the Y-Pd-Ag compound Y2Pd3Ag2 (C2/m, no. 12) was studied in r²SCAN, where its principal EFG component V_zz at the Y site equals 2.78 ×10²¹ V/m², its EFG asymmetry parameter η at the Y site equals 0.09, its principal EFG component V_zz at the Ag site equals -3.34 ×10²¹ V/m² and its EFG asymmetry parameter η at the Ag site equals 0.01.

Li3VO4·8H2O (P1, no. 1) was studied in r2SCAN+rVV10, where its effective mass of electrons at an angle of 2° to the crystallographic b axis equals 11 mₑ and its electron effective mass m_e* at 3° from a equals 39 mₑ.